Simulation summary

crystal & symmetry & experiment & method & result \\
\hline
Ca(N$_{3}$)$_{2}$ & Fddd & - & r²SCAN+rVV10 & ε(0) 6.9 \\
MgRhSeCl3 & P21/m & - & r²SCAN+rVV10, averaged at 300 K & average hole effective mass 2.94 m0 \\
KSbF$_{6}$ & P312 & KSbF6 (cubic, Ia-3): density = 3.457 g/cm³ & PBEsol & mass density 2.91 g/cm3 \\
NaRhP & P4/nmm & - & r2SCAN & mass density 4.96 g/cm3; cohesive energy 3.99 eV/atom; D(E$_{F}$) 0.66 per eV per atom \\